Simulation summary

formula	system	functional	remark	s contribution to the local spin moment in the PAW sphere [electrons]	spin-up minus spin-down p occupancy of the atom's PAW sphere [electrons]	d-projected spin population within the atomic PAW sphere [electrons]
amorphous InGaZnO4 (a-InGaZnO4)	In atom (neighbours O at 2.02, 2.08, 2.08 and 2.18 Å; nearest metal Ga at 3.32 Å; 4.49 Å from the defect) at an O vacancy holding one H (charge 0; as H on metal; the missing O was bonded to 1 In, 1 Ga and 1 Zn; nearest metals Ga at 1.6 Å, In at 1.8 Å, Ga at 2.6 Å, Ga at 3.5 Å and Ga at 3.6 Å)	DFT-r2SCAN	a learned potential made the glass; the structure isn't a minimum in HSE06; this form is never the stable one in HSE06	0.002	0.001	0.000